[r2SCAN with HSE06 band edges] MgAl2O4 (space group Cmcm), Cl on O's site, site 4c at 0 0.45 0.25, in the growth that favours it most (remark: further charges may be stable): defect formation enthalpy with the Fermi energy at midgap = 2.69 eV
[HSE] aluminum nitride AlN, hydrogen-yttrium pair (H_i–Y_Al): (+/−) CTL above the VBM = 3.40 eV, (+/−) CTL below the CBM = 2.20 eV
[r2SCAN+U] Mn2SiP4O14(0 0 1) surface (space group C2/c), terminated by O over O and P: height of occupied surface states above the valence-band maximum (VBM) = 1.04 eV, half the trace of the surface stress tensor (tensile positive) = -1.7 N/m
[r2SCAN with HSE06 band edges] Al5As3S3 (space group Pmm2), arsenic self-interstitial (As_i): number of unpaired electrons (q = +2) = 1, number of unpaired electrons (q = +1) = 0.00, number of unpaired electrons (q = 0) = 1, number of unpaired electrons (q = -1) = 0.00
[r²SCAN] Ca-Ag compound CaAg (space group Cmcm), neutral vacancy on the silver sublattice (V_Ag), silver-rich environment: unrelaxed defect formation energy = 0.82 eV, change in total magnetization = 0.0 μ_B
[HSE] monoclinic HfO2, yttrium-silicon pair (Y_Hf–Si_Hf) (remark: the host may rearrange around Si_Hf–Y_Hf(+1)): (2+/+) CTL above the VBM = 0.20 eV, (2+/+) CTL below the CBM = 5.48 eV, (+/0) CTL above the VBM = 0.34 eV, (+/0) CTL below the CBM = 5.34 eV
[r²SCAN] zirconium tin sulfide Zr5Sn3S (space group P63/mcm), (11-22) surface, terminated by Sn over 2 Zr: half the trace of the surface stress tensor (tensile positive) = 1.5 N/m
[r2SCAN with HSE06 band edges] maricite-type VMgAgO4: EC − EF at the n-type dopability limit = 2.00 eV
[r2SCAN with HSE06 band edges] Sr2Sc2B4O11 (space group P-1), substitutional europium on the strontium site (Eu_Sr), Δμ at the growth limit of lowest defect ΔHf: defect formation enthalpy with the Fermi energy at midgap = 0.01 eV
[r2SCAN+rVV10 with HSE06 band edges] 4H-SnS2 (space group P63mc), substitutional niobium on the tin site (Nb_Sn): spectral width of the emission at room temperature (h⁺ capture, initial q = 0) = 0.30 eV
[r2SCAN with HSE06 band edges] sphene (TiCaSiO5) (space group C2/c), substitutional fluorine on the oxygen site (F_O), Wyck. 4e, frac. coords [0, 0.07, 0.25] (remark: further charges may be stable; Its formation energy is below zero at every Fermi level, so either the crystal takes up this defect in bulk, or a competing phase that would limit it isn't listed): spectral width of the emission at room temperature (h⁺ capture, initial q = 0) = 0.74 eV
[r2SCAN+rVV10] C5H6O6U (space group P21/c), (011) surface, ending in half a plane of O over H: change in distance of the outermost O atoms from the slab midplane on relaxation = 0.07 angstrom
[r2SCAN with HSE06 band edges] CaSiB2O6 (space group R-3), substitutional lanthanum on the calcium site (La_Ca): (+/0) CTL above the VBM = 6.52 eV, (+/0) CTL below the CBM = 1.33 eV, (0/−) CTL above the VBM = 6.75 eV, (0/−) CTL below the CBM = 1.10 eV, (−/2−) CTL above the VBM = 7.21 eV, (−/2−) CTL below the CBM = 0.64 eV
[r2SCAN with HSE06 band edges] La4SiO8 (space group Pnma), substitutional chromium on the lanthanum site (Cr_La), 4c site at fractional coordinates (0.01, 0.25, 0.01), growth optimized for forming this defect: defect formation enthalpy with the Fermi energy at midgap = 3.32 eV
[DD-RSH-CAM] galena (PbS) (space group Fm-3m), vacancy on the sulfur sublattice (V_S) (remark: further charges may be stable): (2+/+) CTL above the VBM = 0.57 eV, (2+/+) CTL below the CBM = 0.00 eV, (+/0) CTL above the VBM = 0.57 eV, (+/0) CTL below the CBM = 0.00 eV
[HSE] Nb2PS10 (space group P21212), substitutional nitrogen on the sulfur site (N_S), Wyckoff site 4c, atomic coordinates 0.06, 0.62, 0.4: (0/−) CTL above the VBM = 0.93 eV, (0/−) CTL below the CBM = 1.43 eV